At the r2SCAN level, the (100) surface of CoPtCu2 (I-4m2) (3.7 Å film) shows an average nearest-neighbor distance of 2.526 Å, a vertical distance between the film's topmost and bottommost nuclei of 1.976 Å and a shortest interatomic distance d_min of 2.518 Å.

At the r2SCAN level, cubic V4PdAu3Ni16 (#215) shows a formation enthalpy of -0.06 eV atom⁻¹.

At the r2SCAN level, the (110) facet of tetragonal Pd2CuAl3 (#123) (8.6 Å thick) shows an average nearest-neighbor distance of 2.564 Å, a vertical distance between the film's topmost and bottommost nuclei of 6.539 Å and a shortest interatomic distance d_min of 2.517 Å.

According to SOGGA, trigonal La3RhAg2In3 (#157) has a density of states within about 0.4 eV of the Fermi energy of 0.899 states/eV per atom.

At the MS0 level, a neutral Sr interstitial in RaSrBr4 (R-3m) (24-atom cell, from the pure elements) (remark: doubtful: it includes the strain energy of another functional's geometry) shows an E_f of 2.30 eV.

According to r2SCAN+SOC, monoclinic Zr3Ti2N5 (#12) has a density of states within about 0.4 eV of the Fermi energy of 0.373 states/eV per atom.

At the HSE06 level, the (110) facet of cubic TiV2Mo (#225) (8.6 Å thick) shows a density of states within about 0.2 eV of the Fermi energy of 1.143 states/eV per atom.

According to PBEsol, BaAlInPo4 (I222) has a formation enthalpy of -0.58 eV atom⁻¹.